Computed values

1. 2-atom Sn cluster on θ-TaN(0001) terminated by one monolayer of NH in the next N positions, adsorption only, no surface reaction: DFT-PBEsol (remark: the same calculation in r2SCAN+rVV10 missed its lab check; an idealized termination) relative energy of the upright or heaped isomer with respect to the flat-lying isomer 0.66 eV
2. Pd_6 on O-terminated TiN(111), O filling every site of the next N layer, adsorption only, no surface reaction: RPBE (remark: the same calculation in r2SCAN+rVV10 missed its lab check; the program warned about an electronic state; an idealized termination) relative energy of the upright or heaped isomer with respect to the flat-lying isomer -1.91 eV
3. cluster of 3 Nb atoms on the bare monoclinic HfO2(-111) surface, adsorption only, no surface reaction: DFT-PBEsol (remark: the same calculation in r2SCAN+rVV10 missed its lab check; the heaped form may be barely stable, or a saddle) relative energy of the upright or heaped isomer with respect to the flat-lying isomer 2.07 eV
4. a 5-atom Zn cluster on bare wurtzite ZnO(10-10), unreacted with the surface: DFT-PBEsol (remark: the same calculation in r2SCAN+rVV10 missed its lab check) relative energy of the upright or heaped isomer with respect to the flat-lying isomer 0.22 eV
5. Zn_n (n = 6) on bare rutile-phase TiO2(110), adsorption only, no surface reaction: rev-vdW-DF2 (remark: the same calculation in r2SCAN+rVV10 missed its lab check; depends on the slab's thickness; the flat form isn't level) relative energy of the upright or heaped isomer with respect to the flat-lying isomer -0.11 eV
6. cluster of 5 Au atoms on the bare RuO2(110) surface, adsorption only, no surface reaction: r2SCAN+rVV10 (remark: this method missed its lab check; the slab's magnetism may be an artefact) relative energy of the upright or heaped isomer with respect to the flat-lying isomer 0.11 eV
7. Fe cluster of 4 atoms on β-Si3N4(10-10) carrying 4.5 NH2/nm² and 4.5 NH/nm², adsorption only, no surface reaction: DFT-PBEsol (remark: the same calculation in r2SCAN+rVV10 missed its lab check; an atom lies within the surface; rests on an intact structure that is metastable against reacting with the surface; the flat form may be barely stable, or a saddle; the flat form isn't level) relative energy of the upright or heaped isomer with respect to the flat-lying isomer -0.93 eV
8. Zn_n cluster (n = 3) adsorbed on a 1T-phase SnS2 monolayer, adsorption only, no surface reaction: r2SCAN+rVV10 (remark: this method missed its lab check; the flat form isn't level) relative energy of the upright or heaped isomer with respect to the flat-lying isomer 0.00 eV